a free-standing (100) film of 5 cation layers cut from monoclinic (P21/c) HfO2, bare
functional: HSE06 on r²SCAN+rVV10 geometries
remark: not checked against measurements; the k-mesh can miss a band edge
higher of the two faces' vacuum levels minus the valence band edge energy: 8.27 eV
IE (lower-E_vac face): 7.99 eV
electron affinity referenced to the higher of the slab's two vacuum levels: 2.96 eV
electron affinity (E_vac − EC), lower-E_vac surface: 2.69 eV
computed band-gap energy (counting any surface states): 5.31 eV